Computed values

Compound	Method	Remark	Mean bond length [Å]	Formation energy [eV/atom]
Si0.59Na0.33B0.08O1.47 glass	r²SCAN+rVV10	a learned potential made the glass	1.907	-2.764
boron calcium aluminum oxynitride glass (Ca/(B+Ca+Al) = 0.33, Al/(B+Ca+Al) = 0.29, N/(N+O) = 0.44)	r²SCAN+rVV10	a learned potential made the glass	2.011	-2.202